Calculated properties

| Compound | Symmetry | Functional | Result | expt. |
|---|---|---|---|---|
| ZnMnS2 | P3m1 | r²SCAN+U | mass per unit volume 3.66 g cm⁻³; energy above the lowest-energy combination of other phases 16 meV per atom | - |
| C15 LaPt2 | - | r²SCAN | mass per unit volume 14.68 g cm⁻³; energy above the lowest-energy combination of other phases 10 meV per atom; E_coh 6.25 eV/atom; density of states at the Fermi level 0.30 per eV per atom | - |
| MgBe2Te3 | Cc | r²SCAN | mass per unit volume 4.52 g cm⁻³; energy above the lowest-energy combination of other phases 45 meV per atom; E_coh 3.31 eV/atom | - |
| Sc(CH3PO3)F·H2O | P212121 | r²SCAN | mass per unit volume 2.20 g cm⁻³; energy above the lowest-energy combination of other phases 30 meV per atom; E_coh 4.81 eV/atom | - |
| Al6C3N2 | R-3m | r²SCAN | mass per unit volume 3.04 g cm⁻³; energy above the lowest-energy combination of other phases 101 meV per atom; E_coh 5.54 eV/atom | density 3.076 g/cm³ (X-ray density, X-ray diffraction) |
| HoCrO3 | Pnma | r²SCAN | mass per unit volume 8.17 g cm⁻³; energy above the lowest-energy combination of other phases -60 meV per atom | - |
| galena (PbS) | Fm-3m | r²SCAN+rVV10 | mass per unit volume 7.58 g cm⁻³; E_coh 3.76 eV/atom | density 7500 kg/m³, or 7.5 g/cm³ (cubic, 299 K), cohesive energy 574.2 kJ/mol, or 2.976 eV per atom (standard enthalpy of atomisation at 298 K) |
| Co2Sc2O3S2 | Imm2 | r²SCAN | mass per unit volume 4.08 g cm⁻³; energy above the lowest-energy combination of other phases 288 meV per atom; E_coh 5.63 eV/atom; density of states at the Fermi level 0.11 per eV per atom | - |